First-principles data

When Ti3SnB (Pm-3m) is calculated with r2SCAN, the Bader partial charge averaged over Ti sites is 1.26 e, the Bader partial charge averaged over Sn sites is -1.52 e and the Bader partial charge averaged over B sites is -2.27 e.